Calculated properties

Q: What does r2SCAN+rVV10 give for an antiparallel bilayer of ZrSe2 with its upper layer shifted 5/12 of the cell's long diagonal from AbC CbA stacking (under a vertical pressure of 1 GPa, sites lettered from the bottom, anions in capitals, AbC AcB is at 1/3) (remark: not checked against measurements)?
A: The ΔE (ΔH) relative to AbC AcB stacking is 10.82 meV per unit cell, the vertical separation between the closest atomic planes of neighboring layers is 3.064 Å and the potential step (top vacuum minus bottom vacuum) is 50.9 mV.

Task: estimate the rev-vdW-DF2 result for AbC CbA-stacked bilayer PtS2 with antiparallel layer orientation (compressed along the stacking direction at 2 GPa, stacking written bottom first, anions in caps) (remark: not checked against measurements; sensitive to the choice of valence shells).
Answer: ΔE (ΔH) relative to AbC AcB stacking 219.34 meV per unit cell and vertical separation between the closest atomic planes of neighboring layers 3.378 Å

Task: estimate the DFT (LDA) result for AbC CbA-stacked bilayer HfSe2 with antiparallel layer orientation (compressed along the stacking direction at 8 GPa, stacking written bottom first, anions in caps) (remark: not checked against measurements).
Answer: ΔE (ΔH) relative to AbC AcB stacking 327.54 meV per unit cell and vertical separation between the closest atomic planes of neighboring layers 2.968 Å

Task: estimate the HSE06-D3(BJ) on r2SCAN+rVV10 geometries result for an anti-aligned PtSe2 bilayer with a lateral offset midway between those of AbC AcB and AbC BaC stacking (compressed along the stacking direction at 2 GPa, stacking written bottom first, anions in caps) (remark: not checked against measurements; sensitive to the layer spacing, which this method didn't relax).
Answer: ΔE (ΔH) relative to AbC AcB stacking 64.75 meV per unit cell